DFT results

- O-covered (23.0 per nm²) rearranged C54-TiSi2(001), starting from the bare surface, surface unit cell of 1.57 nm²: r2SCAN+rVV10 (remark: a rebuilt layer, which a real surface needn't reach; from a provisional projection) mean ICOHP before surface modification of the Ti–Si and Ti–Ti backbonds that stay unbroken (surface Ti that binds 1 of the added O atoms) -1.55 eV, ⟨ICOHP⟩ after modification (intact back bonds to Si and Ti, surface Ti with 1 added O) -1.52 eV